DFT results

Task: estimate the DFT (PBEsol) result for a GaAlPSb(112̄0) slab (P3m1) (4.1 Å thin film).
Answer: IP 5.5 eV

Q: What does PBE+D3(BJ) give for an InGaP₂(100) slab (Pmn2₁) (8.0 Å thin film)?
A: The electron affinity is 3.9 eV.

Q: What does DFT (PBE) give for an As atom occupying a S lattice site (As_S) in Pb₂SSe (R3̄m) (1/7 substitution)?
A: The calculated energy separation between the highest filled and lowest empty states is 0.000 eV.

Q: What does rev-vdW-DF2 give for CdGeHf₂Cl₁₂ (R3̄m) (remark: doubtful)?
A: The electron effective mass m* is 2.41 mₑ.

As measured, the (110) surface of InP (F-43m) has a surface energy of 0.86 J/m² (single crystal, (110) face, indentation bend fracture).
Task: estimate the PBE+D3 result for the (110) surface of zinc-blende InP (F-43m) (8.4 Å film) (remark: doubtful: it includes the strain energy of another functional's geometry).
Answer: surface energy σ 0.7 J/m²

Task: estimate the DFT (PBE) result for the (010) surface of TaWSi4 (Cmmm) (15.9 Å film) (remark: doubtful: it includes the strain energy of another functional's geometry).
Answer: surface energy σ 2.3 J/m²

Task: estimate the DFT (LDA) result for GaAlP2 (P-4m2).
Answer: a-axis lattice constant 3.828 Å, c 10.82 Å, calculated density 3.325 g cm⁻³, mean nearest-neighbor separation 2.342 Å and smallest interatomic separation 2.338 Å

Task: estimate the DFT (LDA) result for Sn₂GeSi (R3m).
Answer: density of states within about 0.4 eV of the Fermi energy 0.196 states/eV per atom

Q: What does DFT (PBEsol) give for a (111)-oriented slab of La₂MnGa₆ (film thickness ~10 Å, plane indexed on the ordered lattice, Al replacing the outermost Ga atoms)?
A: The density of states within about 0.2 eV of the Fermi energy is 0.602 states/eV per atom, the spin polarization near E_F is 3.67 % and the maximum local spin moment is 2.303 μB.

Task: estimate the DFT (PBE) result for TiPd2Ag (Pmmn).
Answer: a-axis lattice constant 4.619 Å, b-axis lattice constant 5.669 Å, c 4.823 Å, calculated density 9.694 g cm⁻³, mean nearest-neighbor separation 2.788 Å and smallest interatomic separation 2.788 Å

Q: What does rSCAN give for the (010) surface of SnSi2N4 (P21/m) (7.6 Å film)?
A: The calculated direct band gap is 0.291 eV.

Task: estimate the DFT (PBE) result for NbWTi₂O₈ (Immm) (remark: doubtful: it includes the strain energy of another functional's geometry).
Answer: ΔE_f -2.6 eV atom⁻¹

Task: estimate the r2SCAN+D3(BJ) result for a Sc atom occupying a Mo lattice site (Sc_Mo) (next to 6 S) in MoSSe (P6̄m2) (1/8 substitution).
Answer: maximum local spin moment 0.196 μB

Measurements on bulk BP (F-43m) find a band gap of 2.0 eV (298 K).
Q: What does DFT (LDA) give for the (10-10) surface of wurtzite BP (P63mc) (8.3 Å film)?
A: The calculated VBM–CBM gap is 0.7 eV.

Q: What does hybrid DFT (HSE06) give for a N atom occupying an O lattice site (N_O) (site 4 of 4) in Cu₂InGaO₄ (P6̄m2) (1/24 substitution)?
A: The calculated largest gap near E_F is 0.376 eV, the calculated energy separation between the highest filled and lowest empty states is 0.000 eV, the total spin magnetic moment of the cell is 1 μB and the maximum local spin moment is 0.320 μB.

Task: estimate the r2SCAN+D3(BJ) result for a free-standing 2D crystal of Na₂H₆SnO₆ (R3̄) (1L) (remark: doubtful: it includes the strain energy of another functional's geometry).
Answer: cleaving energy 0.5 J/m²